Computed values

DFT-PBE predicts that Au2 Ba1 Eu2 Sb2 (Immm) has a formation energy from the elements of -0.94 eV atom⁻¹.